β-SiC, B at the C position neighboring Al at the Si position, 3C polytype, charge -1, spin 1/2, about C3v symmetry, nucleus: Si with 4 C at 1.87 to 1.89 Å, 4.66 Å from the atom with the most spin, mean of 3 alike
functional: DD-PBE0 on HSE06 geometries
remark: the isotropic part lacks core polarization
²⁹Si a$_{iso}$: -5.01 MHz
²⁹Si anisotropic hyperfine parameter b (with A∥ = a + 2b): -1.18 MHz

zinc-blende SiGe (F-43m), Cr on Si's site, an ordered alloy, charge 0, spin 1, about Td symmetry, nucleus: Ge with 4 Si at 2.40 Å, 6.05 Å from the atom with the most spin, mean of 12 alike
functional: PBEsol on HSE06 geometries
remark: may be spin-contaminated; the isotropic part lacks core polarization
⁷³Ge Fermi contact hyperfine interaction: 0.74 MHz
anisotropic ⁷³Ge hyperfine coupling constant b (A∥ = a + 2b): 0.33 MHz

vapor-phase conversion of In(CH$_{3}$)$_{3}$ to In((CH$_{3}$)$_{3}$CNH)(CH$_{3}$)$_{2}$ by protonolysis with (CH$_{3}$)$_{3}$CNH$_{2}$ (byproduct CH$_{4}$)
functional: transition-state theory with Eckart tunneling on r2SCAN-D4//ωB97X-D3(BJ)
remark: the same calculation in ωB97M-V missed its lab check on rates
common logarithm of the high-pressure limiting rate coefficient in cm³ molecule⁻¹ s⁻¹ at 100 °C: -21.7
common logarithm of the high-pressure limiting rate coefficient in cm³ molecule⁻¹ s⁻¹ at 200 °C: -20.6
common logarithm of the high-pressure limiting rate coefficient in cm³ molecule⁻¹ s⁻¹ at 300 °C: -19.7
common logarithm of the high-pressure limiting rate coefficient in cm³ molecule⁻¹ s⁻¹ at 400 °C: -19.1

ZnInGaO$_{4}$ (R3m, no. 160), Ce at the Ga position, ordered model, q = +1, n$_{def}$ = 1×10²⁰ cm⁻³, without phonon-carrier scattering
functional: r2SCAN + T-matrix and Boltzmann transport
remark: this method missed its lab check on dopants that give free carriers; the defect's scattering is probably a little low; the real, disordered material conducts heat much less well
average phonon-defect scattering rate at 0.5 THz due to force-constant changes only: 0.013 ns⁻¹
average phonon-defect scattering rate at 1 THz due to force-constant changes only: 0.21 ns⁻¹
average phonon-defect scattering rate at 1.5 THz due to force-constant changes only: 1.3 ns⁻¹
average phonon-defect scattering rate at 2 THz due to force-constant changes only: 11 ns⁻¹
average phonon-defect scattering rate at 3 THz due to force-constant changes only: 63 ns⁻¹
average phonon-defect scattering rate at 4 THz due to force-constant changes only: 49 ns⁻¹

amorphous In-Ga-Zn oxide (In:Ga:Zn = 2:1:2), hydroxyl's O at interstitial H (charge +1)
functional: r2SCAN with half a core hole
remark: such values missed their lab check; a learned potential made the glass; some sites aren't minima in HSE06; some sites include a lasting rearrangement of the glass
1σ scatter in the centre of gravity of the oxygen K-edge absorption among 28 sites: 0.30 eV
site-averaged O K-edge XANES centroid for O coordinated by 2 In (4 sites, range 528–548 eV, broadening 1 eV, aligned to the experimental ZnO peak): 539.79 eV
normalized first moment of the O K-edge XAS (528 to 548 eV, 1 eV broadening, aligned to the measured ZnO peak), averaged across the 3 sites with bonds to 2 In and 1 Ga: 540.34 eV
normalized first moment of the O K-edge XAS (528 to 548 eV, 1 eV broadening, aligned to the measured ZnO peak), averaged across the 6 sites with bonds to 2 In and 1 Zn: 539.98 eV
normalized first moment of the O K-edge XAS (528 to 548 eV, 1 eV broadening, aligned to the measured ZnO peak), averaged across the 4 sites with bonds to 1 In and 1 Zn: 540.06 eV
normalized first moment of the O K-edge XAS (528 to 548 eV, 1 eV broadening, aligned to the measured ZnO peak), averaged across the 4 sites with bonds to 1 In and 2 Zn: 539.92 eV

amorphous SiO$_{2}$ surface at a coverage of 4.1 Si-CH$_{3}$ groups per nm², C atom (in a molecule with no bond to the surface; bonded to H and 2 C; one of 4 alike) of intact adsorbed benzotriazole, adsorbed at a surface density of 0.69 × 10¹⁴ per cm²
functional: PBEsol ΔSCF on r2SCAN+rVV10 geometries
remark: not checked against measurements; one small patch, and a learned potential made the glass
core-level C 1s binding-energy shift (relative to C bonded to H and 2 C in gaseous benzotriazole, a mean over 4 such atoms): -1.37 eV

MoP (P$\bar{6}$m2, no. 187), vacancy-mediated migration of Ni, P-site substitutional–vacancy pair, vacancy also on the P site
functional: DFT (r2SCAN)
Bader charge of Ni in the lowest-energy configuration: -0.39 e
magnetic moment of Ni in the lowest-energy state: 0 μ_B
relaxation volume Ω$_{rel}$ of the lowest-energy state: -5.8 Å³
shortest Ni-Mo distance in the lowest-energy state: 2.46 Å
shortest Ni-P distance in the lowest-energy state: 3.11 Å

non-crystalline In-Ga oxide of metal composition In:Ga = 1:1, O atom (bonded to 1 In and 2 Ga; 3.86 Å from the defect) at an O vacancy with one H 4.3 Å away (charge -1; as H on metal; the missing O was bonded to 1 In and 2 Ga; the metals nearest to the vacant site are Ga at 1.6 Å, Ga at 1.7 Å, In at 1.8 Å, Ga at 2.7 Å and Ga at 4.2 Å)
functional: HSE06 on r2SCAN geometries
remark: such values missed their lab check; a learned potential made the glass; metals trap two of the electrons, and in HSE06 such forms are almost never as stable as charge +1
electric quadrupole coupling constant C_Q of the O-17 nucleus: 4.08 MHz

monoclinic HfO$_{2}$, S at the O position neighboring Ba at the Hf position, ground-state structure at each charge state q
functional: DFT (r2SCAN)
remark: its two charges lie on unlike sites or axes; not checked against measurements
transition level ε(2-/0) measured from the VBM: 1.97 eV
dε(0/-2)/dP, referenced to the VBM: 8 meV/GPa
pressure coefficient of E$_{C}$ − ε(0/-2): -3 meV/GPa

amorphous In-Ga-Zn oxide (In:Ga:Zn = 10:1:1), O atom (neighbours In at 2.11 Å (which has 4 O), In at 2.16 Å (5 O), In at 2.30 Å (5 O), In at 2.42 Å (6 O)), defect-free, quenched sample 6, 1 eV broadening, energy scale calibrated to ZnO's measured peak
functional: r2SCAN with half a core hole
remark: not checked against measurements; a learned potential made the glass
oxygen K-edge photoabsorption cross section at peak 1 of 2: 1.03 Mb
O K-edge absorption cross section at the 2nd of 2 peaks: 0.95 Mb

the reaction cyclo[CH2CH2CH2CHCH2CH2CHCH]* → cod* + H* on Al/Cu-terminated η2-CuAl(001) (axes b < c < a), cod: 1,5-cyclooctadiene
functional: rev-vdW-DF2
remark: this method missed its lab check
reaction barrier measured from the adsorbed reactant: 1.51 eV

clean (111) facet of bixbyite-structured In$_{2}$O$_{3}$, N atom (bonded to 2 C and Hf) of intact adsorbed HfCp(NMe2)3, adsorbed at a surface density of 0.56 × 10¹⁴ per cm²
functional: r2SCAN+rVV10
remark: at best metastable, as a reacted form is lower
shortest N–C bond: 1.44 Å
maximum N–C bond length: 1.45 Å
bonded N–Hf distance: 2.04 Å
z coordinate relative to the highest non-hydrogen atom of the slab without adsorbate: 2.1 Å

zinc blende GaAs (F$\bar{4}$3m, no. 216), Nb at the Ga position, spin state with total moment 1 μB for defect charge +1 and 2 μB for defect charge 0
functional: DFT (r2SCAN)
remark: such values missed their lab check
0 K emission peak width (FWHM) for capture of a CBM electron by the +1 charge state: 0.11 eV

vacancy-compensated Y-doped Pca2₁ Hf$_{0.5}$Zr$_{0.5}$O$_{2}$, Y on 12.5% of cation sites and vacancies on 3.12% of O sites, (001) film, -2% biaxial strain, one Hf$_{14}$Zr$_{14}$Y$_{4}$O$_{62}$ SQS
functional: r2SCAN+rVV10
Bader charge of Hf (average): 2.71 e

CHCC* dissociating to CCC* + H* on Al/Cu-terminated θ-CuAl$_{2}$(101)
functional: RPBE//rev-vdW-DF2
remark: the surface itself rearranges
reaction barrier measured from the adsorbed reactant: 1.72 eV

hydroxylated β-Ga$_{2}$O$_{3}$(010) with 5.8 terminal and 5.8 bridging OH/nm², reaction O-ZnMe* + H2O → O-Zn(OH)* + CH4 (co-reactant's ligand exchange; following O-H* + ZnMe2 → O-ZnMe* + CH4; the grafted Zn is bonded to one O and two OH of the surface), surface cell area 1.37 nm²
functional: transition-state theory on ωB97M-V//r2SCAN+rVV10
remark: r2SCAN+rVV10 missed its lab check on barriers
log10 of the rate constant in s⁻¹ from the adsorbed state at 300 °C: 3.0
log10 of the rate constant in s⁻¹ from the adsorbed state at 400 °C: 4.4

the reaction cyclo[CH(CH3)CH2CH2CH2CH2]* → cyclo[C(CH3)CH2CH2CH2CH2]* + H* on Si-terminated ZrSi2(021) (axes c < a < b)
functional: r2SCAN+rVV10//rev-vdW-DF2
remark: the same calculation in rev-vdW-DF2 missed its lab check
reaction barrier measured from the adsorbed reactant: 1.01 eV
apparent activation barrier, referenced to the gas-phase reactant: 0.52 eV

single Sc atom on freestanding monolayer 1H-MoSe$_{2}$ with one Mo and three adjacent Se atoms removed from the upper face
functional: r2SCAN+rVV10
remark: this method missed its lab check
adsorption energy at the most stable site, relative to the isolated atom (positive = bound): 6.44 eV
E$_{f}$ at the lowest-energy site (μ_Sc = bulk Sc): -2.24 eV
ΔE at the most stable site, relative to an adatom on the defect-free sheet: -4.43 eV

RhSi (Pnma, no. 62), vacancy-mediated migration of Ir, Rh-substitutional, in a pair with V_Rh, axes chosen so that c > a > b
functional: RPBE on r2SCAN geometries
remark: not checked against measurements
E$_{b}$(solute–vacancy), with E$_{b}$ > 0 for attraction: 0.14 eV

SiMe3(NMe2) adsorbed on Si(100)-(2×1), with one Br on each dimer atom, not dissociated, surface concentration 0.85E14 cm-2
functional: RPBE-D3//r2SCAN+rVV10
remark: not checked against measurements
adsorption energy (negative if bound): -0.52 eV

α-Al$_{2}$O$_{3}$, Zr at the Al position neighboring Cl at the O position, charge 0, spin 1, about C1 symmetry, nucleus: Al with 6 O at 1.85 to 2.01 Å, 3.47 Å from the atom with the most spin
functional: hybrid DFT (HSE06)
remark: the ground state is unsure; the isotropic part lacks core polarization
smallest-magnitude principal component of A(²⁷Al): 10.6 MHz
²⁷Al principal hyperfine constant A$_{ii}$ (middle in magnitude): 10.8 MHz
principal ²⁷Al hyperfine coupling of largest magnitude: 13.0 MHz

w-AlN, Y at the Al position neighboring Hf at the Al position, charge -1, spin 1, about Cs symmetry, nucleus: Hf with 5 N at 2.08 to 2.85 Å, part of the defect and with the most spin
functional: r2SCAN on HSE06 geometries
remark: hardly checked against measurements for such a metal; the orbital term is left out, and may be large; the isotropic part lacks core polarization
¹⁷⁷Hf Fermi contact hyperfine interaction: 70.5 MHz
axial part (A∥ − A$_{iso}$)/2 of the ¹⁷⁷Hf hyperfine tensor: -7.49 MHz

non-crystalline Ga-Zn oxide of metal composition Ga:Zn = 1:2, Ga atom (with a share of the trapped electrons; neighbours O at 1.84, 1.88 and 1.92 Å; nearest metal Zn at 2.53 Å; 1.54 Å from the defect) at an O vacancy (charge 0; the missing O was bonded to 2 Ga and 2 Zn; nearest metals Ga at 1.5 Å, Zn at 1.5 Å, Ga at 1.9 Å, Zn at 2.9 Å and Ga at 3.5 Å)
functional: LAK ΔSCF on r2SCAN geometries
remark: not checked against measurements; a learned potential made the glass
XPS chemical shift ΔE$_{b}$ of the Ga 2p level relative to its mean in the defect-free film: -0.62 eV

dissociation step *CHNC → *CH + *CN on the (110) facet of CoSi$_{2}$ terminated by both Co and Si
functional: rev-vdW-DF2
length of the breaking N-C bond in the transition state: 2.27 Å
magnitude of the imaginary frequency at the transition state in the rigid-slab approximation: 178 cm⁻¹
q$_{ads}$(TS), net Bader charge: -1.45 e
ZPE(TS) − ZPE(reactant state): -0.08 eV

reaction Al(CH$_{3}$)$_{3}$* → Al(CH$_{3}$)$_{2}$* + CH$_{3}$* on Al/Ni-terminated NiAl(110) precovered with 1.2 iPr-dad per nm², 1.64 nm² cell, iPr-dad: 1,4-diisopropyl-1,4-diazabutadiene
functional: rev-vdW-DF2
remark: this method puts whole depositions too far uphill
Δ$_{r}$E for separately adsorbed species: -0.12 eV

Al$_{2}$SbAs (P$\bar{4}$m2, no. 115), vanadium at the Al position, atomically ordered alloy, growth limit most favourable to defect formation, vanadium and aluminum chemical potentials of -0.44 and -0.3 eV, respectively, measured from the elements
functional: r2SCAN+rVV10 with HSE06 band edges
remark: not converged with the cell's size; not checked against measurements
defect formation energy ΔH$_{D}$,q (q = +1, E$_{F}$ = E$_{V}$): 1.41 eV

the product complex of the gas-phase reaction Hf(MeCp)2(CH3)2 + SiH(NH2)3 → HfH(MeCp)(CH3)2 + Si(NH2)3(cyclo[C(CH3)CHCHCHCH]), singlet; second reactant: a molecular model of a hydride on nitride; surface modeled: silicon nitride
functional: ωB97X-D3(BJ)
r_Si–C (bond formed during the reaction): 1.90 Å
Mayer bond order for the silicon–carbon bond established in the course of the reaction: 0.91

Hf (P6$_{3}$/mmc, no. 194), vacancy-mediated migration of Mo, Hf-site substitutional–vacancy pair, vacancy also on the Hf site
functional: DFT (r2SCAN)
magnetic moment of Mo in the lowest-energy state: 0 μ_B
relaxation volume Ω$_{rel}$ of the lowest-energy state: -15.6 Å³
shortest Mo-Hf distance in the lowest-energy state: 2.85 Å

a-HfO$_{2}$-coated a-In$_{2}$O$_{3}$, O atom (bonded to 3 In at 2.02 to 2.05 Å; 3.1 Å from the defect's centre; 3.0 Å into the amorphous In2O3 from the interface) at an In vacancy with added 3 H (charge +2; 3.5 Å into the amorphous In2O3 from the interface) in a stack
functional: r2SCAN ΔSCF on HSE06 geometries
remark: atoms' shifts narrowly missed their lab check; one small model of the interface; includes a wider rearrangement of the stack
O 1s XPS peak shift toward higher binding energy from the average position inside the amorphous In$_{2}$O$_{3}$ before the defect is introduced: -0.44 eV

metathesis reaction In(C$_{2}$H$_{5}$)$_{2}$Cl + Zn(C$_{2}$H$_{5}$)$_{2}$ → In(C$_{2}$H$_{5}$)$_{3}$ + Zn(C$_{2}$H$_{5}$)Cl in the gas phase
functional: ωB97X-D3(BJ)
reacting In-Cl bond length in reactant 1: 2.37 Å
MBO of the reacting In–Cl bond in reactant 1: 0.91
In partial charge in the first reactant (Hirshfeld scheme): 0.60 e
r(Zn-C) for the reacting bond of reactant 2: 1.96 Å
second-reactant Mayer bond order for the Zn–C bond that undergoes reaction: 0.97
Hirshfeld atomic charge q(Zn) in the second reactant: 0.48 e

a 4-atom In cluster on β-Si3N4(10-10) with 4.5 NH2 and 4.5 NH per nm², lowest form found, unreacted with the surface
functional: r2SCAN+rVV10
remark: this method missed its lab check; may include a change of the surface itself
adatom detachment energy (one atom, final state an isolated adatom): 1.60 eV

HfZrO4 (Pc), Y on Hf's site next to Y on Zr's site, an ordered alloy, in its lowest form at each charge
functional: DFT (r2SCAN)
remark: the pair may not be bound; not checked against measurements
relaxation volume (charge state -2, electron reservoir at the VBM): 14.7 Å³
V$_{rel}$ (q = -2, E$_{F}$ = CBM): 10.6 Å³
biaxial strain coefficient of the formation energy ((001) plane, tensile strain positive) in charge state -2, Fermi energy at the valence-band maximum: -243 meV/%
rate of change of formation energy with axial tensile strain, stress applied along [100] only, charge -2, electron chemical potential at the valence band maximum: -22 meV/%